First-principles data

triclinic Li4CaMg2Si2N6 (space group No. 2) / HSEsol / formation energy -1.04 eV/atom
orthorhombic SmCo2P2 (space group No. 62) / DFT (r2SCAN) / formation energy -0.98 eV/atom
Ca3C3Se (space group P-6m2) / DFT (r2SCAN) / formation energy -0.77 eV/atom
NiInSb2 (space group I-42d) / HSE06+D3 / formation energy 0.08 eV/atom